DFT results

r2SCAN on HSE06 geometries gives S on N's site next to a vacancy of N in BN in F-43m (charge +1, spin 1/2, about Cs symmetry, nucleus: B with 4 N at 1.55 to 1.56 Å, 2.48 Å from the atom with the most spin, mean of 3 alike) (remark: a lower, rearranged state exists) an e²qQ/h for ¹¹B of 0.27 MHz and a Voronoi atomic spin population ρ of 0.008 electrons.